WIr in Cmmm, no. 65, shear strain of +4.5% between the [001] and [100] directions; MGGAC; mean density of states in a window of roughly ±0.2 eV centred on E_F 0.714 states/eV per atom; average v_F 3.999 10⁵ m/s
double perovskite Ba2CuOsO6, -1.5% (001) biaxial strain; PBEsol; mean density of states in a window of roughly ±0.2 eV centred on E_F 0.641 states/eV per atom; DOS spin polarization near E_F 63.35 %; max. atomic spin moment m_s 0.515 μB; E_strained − E_unstrained 0.608 meV atom⁻¹; average in-plane stress (tensile positive) -1.099 GPa
Ca3Cd in Cmcm, no. 63, at the lattice parameters of Ca3Zn; PBEsol; mean density of states in a window of roughly ±0.2 eV centred on E_F 1.155 states/eV per atom
InTe2 in P-3m1, no. 164, -0.5% (10-10) biaxial strain; HSE06; mean density of states in a window of roughly ±0.2 eV centred on E_F 0.490 states/eV per atom; average v_F 8.380 10⁵ m/s
Ca2LiAuIn4 in Amm2; AM05; mean density of states in a window of roughly ±0.2 eV centred on E_F 0.355 states/eV per atom
Cu2MoI6 in R-3, no. 148; r2SCAN+rVV10; mean density of states in a window of roughly ±0.2 eV centred on E_F 0.648 states/eV per atom; DOS spin polarization near E_F 82.65 %; max. atomic spin moment m_s 2.197 μB
HfSnSe2Te2 in C2/m; HSE06; mean density of states in a window of roughly ±0.2 eV centred on E_F 0.330 states/eV per atom
NiPd4In in Cmmm, at 1.5 GPa; r2SCAN; mean density of states in a window of roughly ±0.2 eV centred on E_F 0.656 states/eV per atom; DOS spin polarization near E_F -46.15 %; max. atomic spin moment m_s 0.844 μB
La6FeCoSn2 in I4mm, no. 107, uniaxially strained by -2% along [100]; optB88-vdW; mean density of states in a window of roughly ±0.2 eV centred on E_F 0.672 states/eV per atom
Sc2InS in R-3m, no. 166, under uniaxial strain of +3% in the [1-100] direction, other dimensions fixed; HSE06; mean density of states in a window of roughly ±0.2 eV centred on E_F 0.376 states/eV per atom; average v_F 4.793 10⁵ m/s; E_strained − E_unstrained 7.859 meV atom⁻¹; uniaxial normal stress (compression negative) 3.986 GPa
praseodymium oxyselenide in P-3m1, no. 164; WC; mean density of states in a window of roughly ±0.2 eV centred on E_F 3.375 states/eV per atom; DOS spin polarization near E_F 100 %; max. atomic spin moment m_s 1.908 μB
Li2CaAg2P2 in R-3m, no. 166, -2.4% (10-10) biaxial strain; r2SCAN; mean density of states in a window of roughly ±0.2 eV centred on E_F 0.071 states/eV per atom; E_strained − E_unstrained 7.680 meV atom⁻¹; average in-plane stress (tensile positive) -2.840 GPa